{"compound": "Cu2NiO3", "space_group": "Pmmn", "method": "r2SCAN+U", "density ρ [g/cm³]": 6.61, "energy relative to the most stable decomposition products [meV/atom]": 32}
{"compound": "tetragonal CuNSc2", "space_group": "P4/nmm", "method": "phonons alone in r2SCAN, at 300 K", "electron λ_mfp (300 K, r2SCAN, any SOC correction applied) [nm]": 7.3, "intrinsic (phonon-limited) resistivity ρe-ph at T = 300 K (r²SCAN plus SOC correction, if any) [uOhm cm]": 35.38}
{"compound": "rhombohedral C3Nb4O2", "space_group": "R-3m", "method": "r2SCAN meta-GGA", "ΔEf [eV/atom]": -1.28}
{"compound": "orthorhombic CuO3Pd2(311)", "space_group": "Cccm", "method": "r2SCAN+rVV10", "surface energy σ [J/m^2]": 1.39}